Calculated properties

## AsOF [Cc, no. 9], +3% (100) biaxial strain, out-of-plane dimension fixed
PBEsol+D3(BJ) results
harmonic mean of the directional hole effective masses: 1.683 m0

## CISb [Pmmn]
LDA results
harmonic mean of the directional hole effective masses: 1.198 m0

## GaAl₂P₃ [Cc, no. 9], +1% uniaxial strain parallel to [100]
PBEsol results
harmonic mean of the directional hole effective masses: 0.310 m0
ΔE vs. the undeformed cell: 0.778 meV/atom
applied uniaxial stress (σ > 0 for tension): 1.269 GPa

## C₄H₅IN₂O [P1̄, no. 2]
rVV10 results
harmonic mean of the directional hole effective masses: 2.995 m0

## RbAgF₆ [R3̄m, no. 166]
PBEsol results
harmonic mean of the directional hole effective masses: 4.152 m0

## MgLa₂ZrO₆ [R3̄, no. 148]
r²SCAN results
harmonic mean of the directional hole effective masses: 1.151 m0
median photon energy of the optical transitions: 8.835 eV

## C26H26S2 [P-1], at 2 GPa
SCC-DFTB+LJ (tight binding) results
harmonic mean of the directional hole effective masses: 3.329 m0

## C₅₁H₃₃Cl₃O₄S₄ [P1, no. 1]
LMBJ results
remark: doubtful
harmonic mean of the directional hole effective masses: 5.138 m0

## AgCuCdSiTe₄ [I4̄, no. 82]
r²SCAN results
harmonic mean of the directional hole effective masses: 0.204 m0

## SrLaAgS₂Se [Cmcm, no. 63]
AM05 results
harmonic mean of the directional hole effective masses: 0.681 m0

## Li₃PSe₄ [Pmn2₁, no. 31]
AM05 results
remark: doubtful
harmonic mean of the directional hole effective masses: 1.149 m0

## C₁₀H₂₂MnN₄O₁₆P₄ [P1̄, no. 2]
rev-vdW-DF2+U results
remark: doubtful
harmonic mean of the directional hole effective masses: 7.411 m0

## Mg₂SiS₄ [P3̄m1, no. 164]
PBEsol results
harmonic mean of the directional hole effective masses: 2.438 m0

## C₆H₅FN₂ [P1̄, no. 2]
LDA results
remark: doubtful
harmonic mean of the directional hole effective masses: 3.985 m0

## Mg2TeSO8 [P-4m2]
PBEsol results
remark: doubtful
harmonic mean of the directional hole effective masses: 3.363 m0

## InGaAl5P7 [R3m], +2% biaxial strain in the (0001) plane, other dimensions held
r2SCAN+rVV10 results
harmonic mean of the directional hole effective masses: 0.403 m0

## Rb₂Al₂BiAsH₂ [Pm, no. 6], -1.6% uniaxial strain parallel to [010]
PBEsol results
remark: doubtful
harmonic mean of the directional hole effective masses: 0.221 m0

## InBiNb₂O₈ [I4̄, no. 82]
r²SCAN results
harmonic mean of the directional hole effective masses: 1.598 m0

## Ag₂HfSO₆ [Fm3̄m, no. 225]
r²SCAN results
remark: doubtful
harmonic mean of the directional hole effective masses: 3.373 m0

## MgCdO2 [P4/nmm]
PBEsol+SOC results
remark: doubtful
harmonic mean of the directional hole effective masses: 0.743 m0

## ZnN₆ [C2, no. 5], at 6 gigapascals
PBEsol results
remark: doubtful
harmonic mean of the directional hole effective masses: 2.898 m0

## titanite-type CaSi2O5 [C2/c]
GLLB-SC results
remark: doubtful
harmonic mean of the directional hole effective masses: 2.984 m0

## AuCoS₂ [R3̄m, no. 166]
mBEEF results
harmonic mean of the directional hole effective masses: 0.645 m0

## TiHf2S5Se [Cm]
r2SCAN+D3(BJ) results
harmonic mean of the directional hole effective masses: 0.404 m0

## PbSO₃ [P2₁/m, no. 11]
r²SCAN results
harmonic mean of the directional hole effective masses: 2.486 m0

## CdMg₂S₂Se [R3m, no. 160]
PBEsol results
harmonic mean of the directional hole effective masses: 0.412 m0
modulus of rigidity (Hill average): 16.52 GPa
polycrystalline Young's modulus (Hill): 45.05 GPa
elastic constant C11: 79.65 GPa
elastic constant C12: 46.56 GPa

## MgZnPbMnO₆ [R3, no. 146]
HLE17 results
remark: doubtful
harmonic mean of the directional hole effective masses: 3.062 m0

## C14H8O2 [P21/c], at 1.5 GPa
rVV10 results
remark: doubtful
harmonic mean of the directional hole effective masses: 3.795 m0

## C₁₆H₁₂Se₂ [P2₁/c, no. 14]
mBEEF results
harmonic mean of the directional hole effective masses: 4.234 m0

## Ca2ScNbO6 [Fm-3m]
LAK results
harmonic mean of the directional hole effective masses: 1.335 m0

## Cs3YF6 [Fm-3m]
r²SCAN results
remark: doubtful
harmonic mean of the directional hole effective masses: 1.421 m0

## NiO [R3̄m, no. 166], uniaxial strain ∥ [11̄00]: +1.5%, transverse dimensions constant
r²SCAN results
remark: doubtful
harmonic mean of the directional hole effective masses: 1.095 m0
experiment: unstrained NiO (rocksalt, Fm-3m): hole mass = 6 m_e